{"formula": "amorphous SiO2 with 1.4 free OH per nm²", "case": "etch step (*O)2SiF2 + Cl2(g) → (*O)SiClF2 + *OCl (Cl2 breaking the Si-O back bond; once the site has reacted with 1 HF), at the Si that starts bonded to F at 1.58, F at 1.58, O at 1.59 and O at 1.61 Å, whose 1.61 Å bond breaks, 1.45 nm² cell", "xc": "HSE06-D3(BJ)//r²SCAN+rVV10", "remark": "one patch of a glass that a learned potential made; one site of one small amorphous model; other bonds change too; the surface is metastable, as it has a lower form", "calculated band gap of the thin slab at the transition state, including surface states [eV]": 4.46, "calculated thin-slab band gap including surface states with the products adsorbed [eV]": 5.49}
{"formula": "Si(111), with one Br on each top Si atom", "case": "etch step (*Si)3SiBr + MeOH(g) → (*Si)3Si(OCH3) + HBr(g) (MeOH replacing Br), 1.15 nm² cell", "xc": "HSE06-D3(BJ)//r²SCAN+rVV10", "remark": "its k-points omit Γ, so the gap may be too wide", "calculated thin-slab bandgap (before the etch step, surface states included) [eV]": 1.71, "highest occupied level of the slab relative to the vacuum level before reaction [eV]": -6.01, "position of the slab's lowest empty level prior to reaction, with the vacuum level set to zero [eV]": -4.29, "calculated band gap of the thin slab at the transition state, including surface states [eV]": 1.77, "calculated thin-slab E_gap incl. surface states after reaction and desorption of any volatile product [eV]": 1.73, "E_HOMO − E_vac of the slab (after the step, any gaseous product desorbed) [eV]": -5.80}